## Ba4NdIr3O12(11-1) surface (C2/m)
r²SCAN results
E_surf: 0.94 J m⁻²

## tetragonal scheelite BiVO4 (I41/a), (112) surface
r2SCAN+rVV10 results
E_surf: 0.71 J m⁻²